Calculated properties

Crystal  Space group  Theory  Cohesive energy by diffusion Monte Carlo [eV per atom]  experimental value
zinc-blende BeSe  F-43m, #216  diffusion Monte Carlo on cohesion (with LDA's fixed nodes)  3.96  cohesive energy 725 kJ/mol (heats of formation)